{"compound": "ordered Sn0.5Ge0.5Se2", "space_group": "P2/m", "system": "2D sheet, 1L", "method": "r²SCAN+D3(BJ)", "cleavage energy Ecl [J/m^2]": 0.3}
{"compound": "ScBi4SbTe9", "space_group": "Cm", "system": "sheet, 2 layers", "method": "r²SCAN+D3(BJ)", "cleavage energy Ecl [J/m^2]": 0.3}
{"compound": "BSe", "space_group": "Fmm2", "system": "sheet, 2 layers", "method": "PET-MAD-S 1.6+D3(BJ) (machine-learned potential)", "cleavage energy Ecl [J/m^2]": 0.3}
{"compound": "AlPSe3", "space_group": "R3", "system": "2D sheet, 1L", "method": "r²SCAN+D3(BJ)", "cleavage energy Ecl [J/m^2]": 0.3}
{"compound": "In5Ga3Te4Se4", "space_group": "Cm", "system": "2D sheet, 1L", "method": "PET-MAD-S 1.6+D3(BJ) (machine-learned potential)", "cleavage energy Ecl [J/m^2]": 0.3}
{"compound": "manganese disulfide", "space_group": "P6_3mc", "system": "2D sheet, 1L", "method": "rev-vdW-DF2", "cleavage energy Ecl [J/m^2]": 0.4}
{"compound": "HfZr4Se10", "space_group": "C2/m", "system": "sheet, 2 layers", "method": "HSE06+D3", "cleavage energy Ecl [J/m^2]": 0.3}
{"compound": "3R-WS2", "space_group": "R3m", "system": "sheet, 2 layers", "method": "r²SCAN+D3(BJ)", "cleavage energy Ecl [J/m^2]": 0.5}